Simulation summary

HSE06-D3(BJ)//r2SCAN+rVV10 gives the etch step (*O)3Si(OCH3) + HF(g) + NH3(g) → (*O)3SiF + CH3OH(g) + NH3(g) (HF replacing OCH3, with NH3 as the proton's relay) on α-cristobalite SiO2(101) with 4.9 OCH3 per nm² (1.63 nm² cell) (remark: not checked against measurements) an E$_{coads}$ (both molecules before reaction, negative when bound) of -1.04 eV, a reaction energy from separated reactants to separated products of -0.23 eV, an E(adsorbed products) − E(separated reactants) of -1.02 eV and a total desorption energy of the two gaseous products of 0.79 eV.
RPBE//r2SCAN+rVV10 predicts that the etch step (*Si)2(*SiH)Ge(OH) + H2O(g) + H2O(g) → (*Si)2Ge(OH)2 + *SiH2 + H2O(g) (H2O breaking the Ge-Si dimer bond, with a second H2O as the proton's relay) on Si0.5Ge0.5(100)-(2×1), with one H on each dimer atom (at the Ge that starts bonded to O at 1.81, Si at 2.40, Si at 2.41 and Si at 2.46 Å, whose 2.46 Å bond breaks, 1.22 nm² cell) (remark: not checked against measurements; one random arrangement of the alloy) has an E$_{coads}$ (both molecules before reaction, negative when bound) of -0.08 eV, a reaction energy from separated reactants to separated products of 0.27 eV, an E(adsorbed products) − E(separated reactants) of 0.28 eV and an energy required to desorb the volatile reaction product of 0.00 eV.
HSE06-D3(BJ)//r2SCAN+rVV10 predicts that the etch step (*Ge)3GeBr + H2O(g) + H2O(g) → (*Ge)3Ge(OH) + HBr(g) + H2O(g) (H2O replacing Br, with a second H2O as the proton's relay) on Ge(111) with one Br on each top Ge atom (1.25 nm² cell) (remark: not checked against measurements) has an E$_{coads}$ of both molecules before reaction (negative if bound) of -0.48 eV, a reaction energy from the separated reactants to the separated products of 0.86 eV, a reaction energy to the adsorbed products, referenced to the separated reactants, excluding desorption of 0.06 eV and a total desorption energy of both gaseous products of 0.80 eV.
rev-vdW-DF2//r2SCAN+rVV10 gives the etch step (*Si)2(*SiH)SiF + HF(g) + H2O(g) → (*Si)2SiF2 + *SiH2 + H2O(g) (HF breaking the Si-Si dimer bond, with H2O as the proton's relay; biaxially strained by +2%) on H-terminated Si(100)-(2×1) (one H per dimer atom) (1.23 nm² cell) (remark: not checked against measurements) an E$_{coads}$ (both molecules before reaction, negative when bound) of -0.89 eV.
HSE06-D3(BJ)//r2SCAN+rVV10 gives the etch step (*N)Si(OH)3 + H2O(g) + H2O(g) → *NH + H2O(g) + Si(OH)4(g) (H2O breaking the last Si-N back bond, with a second H2O as the proton's relay; once the site has reacted with 2 H2O) on β-phase Si$_{3}$N$_{4}$ (0001) surface functionalized with NH$_{2}$ at 6.0 groups/nm² and NH at 6.0 groups/nm² (1.50 nm² cell) (remark: not checked against measurements) an E$_{coads}$ (both molecules before reaction, negative when bound) of -1.21 eV, a reaction energy from separated reactants to separated products of 0.01 eV, an E(adsorbed products) − E(separated reactants) of -1.50 eV and a total desorption energy of the two gaseous products of 1.51 eV.